Crystal	Symmetry	Method	Formation energy [eV per atom]
Ga5As3S3	Cm	r2SCAN+rVV10	-0.59
La4P2Br3	P-3m1	vdW-DF-cx	-1.76